Li6Cd3In (P21/m) / r²SCAN / formation energy -0.26 eV/atom
LaCuTeS (P21/c) / r2SCAN+rVV10 / formation energy -1.52 eV/atom
AgIn3Sb2Te2 (P-4m2) / r2SCAN+rVV10 / formation energy -0.26 eV/atom
Ca3CdTe4 (P-43m) / r²SCAN / formation energy -1.35 eV/atom